Simulation summary

Crystal	System	Method	Remark	¹⁸⁹Os HFC constant a<sub>iso</sub> [MHz]
rutile titanium dioxide	Os<sub>Ti</sub>, charge +2, spin 1, about C2h symmetry, nucleus: Os with 6 O at 1.87 to 1.95 Å, part of the defect and with the most spin	DD-PBE0 on HSE06 geometries	transition-metal guests' couplings missed their lab check; much of the isotropic part may be the PAW potential's error; the PAW potential made test molecules' isotropic parts too large; the orbital term is left out, and may be large; the isotropic part lacks core polarization	-295